Calculated properties

Task: estimate the HSE06 hybrid DFT result for a F–Ge defect pair (F_O–Ge_Y) in cubic yttrium sesquioxide (Ia3̄) (charge -1, spin 1/2, on the Y site with 6 O at a mean 2.28 Å, about C1 symmetry, nucleus: Y with 6 O at 2.28 to 2.32 Å, 3.29 Å from the atom with the most spin) (remark: the isotropic part lacks core polarization).
Answer: A_iso(⁸⁹Y) 0.14 MHz and ⁸⁹Y dipolar hyperfine coupling constant T (A∥ = A_iso + 2T) -0.77 MHz